Calculated properties

Calculations on orthorhombic IrRh₂Al₃ (Cmmm, no. 65) with PET-OMAD-S (machine-learned potential) yield a lowest optical phonon frequency at Γ (imaginary shown as negative) of 120.4 1/cm. With MACE-MPA-0 (machine-learned potential), we obtain for rhombohedral ScTiO₃ (R3m, no. 160) a lowest optical phonon frequency at Γ (imaginary shown as negative) of -89.29 1/cm. With r2SCAN, we obtain for tetragonal ordered Zr₀.₅Ti₀.₅N (P4/mmm, no. 123) a lowest optical phonon frequency at Γ (imaginary shown as negative) of 225.4 1/cm. Calculations on monoclinic ordered InP₀.₈₇₅Sb₀.₁₂₅ (Cm, no. 8) with PET-OMat-S (machine-learned potential) yield a lowest optical phonon frequency at Γ (imaginary shown as negative) of 32.37 1/cm. With PBEsol, we obtain for cubic ordered Sn₀.₂₅Si₀.₇₅C (P4̄3m, no. 215) a lowest optical phonon frequency at Γ (imaginary shown as negative) of 216.8 1/cm, an ε∞ (isotropic average) of 8.027, a static refractive index n(0) averaged over directions of 2.833 and an extraordinary minus ordinary refractive index of 0.000. Calculations on cubic double perovskite strontium gallium tantalate ((110) biaxial strain, ε = +2%) with PET-OMat-S (machine-learned potential) yield a lowest optical phonon frequency at Γ (imaginary shown as negative) of -104.8 1/cm. Calculations on Fe2PdNi (P3m1) with PET-OMat-S (machine-learned potential) yield a lowest optical phonon frequency at Γ (imaginary shown as negative) of -70.81 1/cm. With AM05, we obtain for AgCuCl2 (P3m1) (+3.6% biaxial strain in the (0001) plane) a lowest optical phonon frequency at Γ (imaginary shown as negative) of 15.31 1/cm. Calculations on trigonal WMoS₃Te (P3m1, no. 156) ((0001) biaxial strain, ε = -3%) with PET-OMat-S+D3(BJ) (machine-learned potential) yield a lowest optical phonon frequency at Γ (imaginary shown as negative) of 28.77 1/cm. With SevenNet-l3i5 (machine-learned potential), we obtain for monoclinic InAl₅ (C2/m, no. 12) a lowest optical phonon frequency at Γ (imaginary shown as negative) of 40.22 1/cm. With PBE, we obtain for rhombohedral Ga₃ScO₆ (R3, no. 146) a lowest optical phonon frequency at Γ (imaginary shown as negative) of 148.8 1/cm. With PBEsol, we obtain for ε-FeSi (P213) (+1% biaxial strain in the (111) plane) a lowest optical phonon frequency at Γ (imaginary shown as negative) of 206.7 1/cm. With PET-OMat-S (machine-learned potential), we obtain for tetragonal WPt₃ (I4/mmm, no. 139) ((001) biaxial strain, ε = -2.25%) a lowest optical phonon frequency at Γ (imaginary shown as negative) of 111.8 1/cm. Calculations on rhombohedral Al₆MoO₁₂ (R3̄, no. 148) with PBEsol yield a lowest optical phonon frequency at Γ (imaginary shown as negative) of 200.2 1/cm, an ε∞ (isotropic average) of 4.732, a static refractive index n(0) averaged over directions of 2.175 and an extraordinary minus ordinary refractive index of -0.042. With MACE-MPA-0 (machine-learned potential), we obtain for CuPt-ordered GaAlAs2 (R3m) (-1.5% uniaxial strain along [0001]) a lowest optical phonon frequency at Γ (imaginary shown as negative) of 70.33 1/cm. Calculations on B2NP (P3m1) with SevenNet-0 (machine-learned potential) yield a lowest optical phonon frequency at Γ (imaginary shown as negative) of 248.0 1/cm.